BiSr2Te (space group Cmcm) was studied in r2SCAN+rVV10, where its electrons per atom (filled shells, Te 5p) equals 5.4 and its band centre from the Fermi level (filled shells, Te 5p) equals -2.72 eV.
RaPtH6 (space group R-3m) was studied in r2SCAN + spin-orbit coupling, where its valence split off energy equals 0.86 eV, its valence spin splitting equals 0.00 meV, its valence spin splitting coefficient α equals 0.00 eV Å, its conduction spin splitting equals 0.00 meV and its conduction spin splitting coefficient α equals 0.00 eV Å.